Computed values

r²SCAN gives the (010) facet of Ti₂NiB₃ [No. 63] (treated as non-magnetic) an electron work function of 4.8 eV.

r²SCAN gives the (101̄) facet of TcOsSb₄ [No. 10] an electron work function of 4.5 eV.

r2SCAN+D4 gives the (0001) facet of TiAg₂ [No. 164] an electron work function of 3.7 eV.

r²SCAN gives the (103) surface of MnPdZn [P4/mmm] an electron work function of 4.6 eV.

r²SCAN gives the (101̄) facet of Pd₂TiO₆ [No. 10] an electron work function of 7.3 eV.

r²SCAN predicts that the (312) facet of Co₂B [No. 140] has an electron work function of 4.8 eV.

r²SCAN gives the (112̄0) facet of CaPd₄Ga₃ [No. 194] an electron work function of 4.2 eV.

r²SCAN gives the (105) facet of CaNi₂Si₂ [No. 139] (treated as non-magnetic) an electron work function of 3.6 eV.

r²SCAN gives the (010) facet of Cu₃MnGa₂Se₆ [No. 43] an electron work function of 5.5 eV.

r²SCAN gives the (121) facet of Er₃Ni₄Ge₄ [No. 71] (treated as non-magnetic) an electron work function of 3.9 eV.

r²SCAN gives the (0001) surface of Hf2TiNi9 [R-3m] (no spin) an electron work function of 4.5 eV.

r²SCAN gives the (011) facet of orthorhombic Mn₂B an electron work function of 4.1 eV.

r2SCAN+rVV10 gives the (100) surface of TlSn2Sb [Pmmn] an electron work function of 4.3 eV.

r2SCAN+rVV10 gives the (0001) facet of SbAs [No. 166] an electron work function of 4.1 eV.

r²SCAN predicts that the (113) facet of Mn₄Ir₃Al₄ [No. 123] has an electron work function of 4.7 eV.

r²SCAN predicts that the (20-23) surface of Mn4Co4Ni [P-3m1] has an electron work function of 3.7 eV.

r²SCAN predicts that the (110) surface of LiCo2Si [Fm-3m] (no spin) has an electron work function of 3.9 eV.

r²SCAN predicts that the (101) facet of LiSi₂B [No. 137] has an electron work function of 3.8 eV.

r²SCAN predicts that the (11-23) surface of Ca2MnAl3 [R-3m] has an electron work function of 3.4 eV.

As measured, Ge (cubic, Fd-3m) has a work function of 4.8 eV (300 K). r²SCAN gives the (101̄1) facet of R8 Ge an electron work function of 4.6 eV.

r²SCAN gives the (210) facet of NiGa [No. 198] (treated as non-magnetic) an electron work function of 4.7 eV.

r²SCAN predicts that the (001) facet of TiNbAs₂ [No. 11] has an electron work function of 4.7 eV.

r²SCAN gives the (110) surface of LaMgCu4 [F-43m] an electron work function of 3.7 eV.

r²SCAN gives the (100) surface of Zr3TaTc4C4 [Pma2] an electron work function of 4.0 eV.

r²SCAN gives the (110) facet of Ta₃N₄ [No. 220] an electron work function of 3.7 eV.

r²SCAN predicts that the (113) surface of TiTa2Co9 [P4/mmm] has an electron work function of 5.0 eV.

r²SCAN predicts that the (101̄0) facet of ScCr₆IrTe₁₂ [No. 162] has an electron work function of 4.9 eV.

GGA-PBEsol gives the (010) surface of Co2Ni2PdAs [Cmcm] an electron work function of 4.4 eV.

r²SCAN gives the (110) facet of WRe [No. 227] an electron work function of 5.0 eV.

GGA-PBEsol gives the (100) facet of Mo(N₃)₃ [No. 221] an electron work function of 5.2 eV.

r²SCAN predicts that the (001) facet of W₂GeSi₃ [No. 51] has an electron work function of 4.4 eV.

r²SCAN predicts that the (10-10) surface of Ta2NbCo9 [P-3m1] has an electron work function of 4.4 eV.